DFT results

Crystal & Space group & Case & Method & Remark & Mean size of an atom's magnetic moment [μB] & Largest size of an atom's magnetic moment [μB] \\
\hline
cubic copper & Fm$\bar{3}$m, No. 225 & randomly distributed substitutional Mo on Cu sites, concentration of 5.8 per 100 lattice sites, magnetic moments initialized parallel & r²SCAN on PBEsol geometries & this functional tends to overestimate metals' moments; relaxed without spin & 0.01 & 0.58 \\